Computed values

| Formula | Symmetry | Functional | Volume [A^3/atom] |
|---|---|---|---|
| Kr | Fm$\bar{3}$m | PET-MAD-S 1.6+D3(BJ) (machine-learned potential) | 47.1 |